Calculated properties

Crystal & Case & Theory & Density of states within about 0.2 eV of the Fermi level [states/eV per atom] \\
\hline
LaNi$_{2}$Zn$_{5}$ & (010)-oriented film, thickness: approx. 7 Å, indexing: ordered cell, substitution: Mg for outermost Zn & optB88-vdW & 0.578 \\